{"formula": "amorphous gallium-zinc oxide (1:1 Ga:Zn)", "case": "36 Zn atoms, non-defective cell, melt-quench realization 5", "xc": "DFT-r2SCAN", "remark": "not checked against measurements; a learned potential made the glass", "σ of the initial-state Zn 1s CLS over atoms [eV]": 0.29, "lowest initial-state Zn 1s BE shift relative to the site average [eV]": -0.51, "ΔBE_max(Zn 1s) (initial-state approximation, referenced to the site average) [eV]": 0.76}